Calculated properties

Calculations on the second intermediate in the aqueous cleavage of the Ti-O bond of Ti(OH)3-OTi(OH)3 (a cluster model of TiO2) by HF2⁻ (6 further explicit waters, etchant at 1 mol/L, a path on which the metal first binds the new group; at this point: with the bond whole and a new group other than water on the metal) with ωB97M-V/SMD//B3LYP-D4 yield a Wiberg bond order between the central Ti and the leaving O of 0.60, an IAO charge on the central Ti atom of 1.44 e and an IAO atomic charge on the departing O atom of -0.76 e.

With ωB97M-V/SMD//B3LYP-D4, we obtain for the second intermediate in the aqueous cleavage of the Ti-O bond of TiF3-OSi(OH)3 (a cluster model of a silicate of Ti) by H3PO4 (3 further explicit waters, etchant at 1 mol/L, a path on which the metal first binds the new group; at this point: with the bond whole and a new group other than water on the metal) a Wiberg bond order between the central Ti and the leaving O of 0.26, an IAO charge on the central Ti atom of 1.63 e and an IAO atomic charge on the departing O atom of -0.87 e.

With ωB97M-V/SMD//B3LYP-D4, we obtain for the first saddle point on the reaction path for Ti–O bond rupture by HF in water-solvated Ti(OH)₃-OTi(OH)₃ (cluster model for TiO₂) (2 further explicit waters, etchant at 1 mol/L, a path on which the metal first binds the new group; at this point: Ti-F forms) a Wiberg bond order between the central Ti and the leaving O of 0.95, an IAO charge on the central Ti atom of 1.52 e, an IAO atomic charge on the departing O atom of -0.72 e and a WBI of the forming Ti–F bond of 0.07.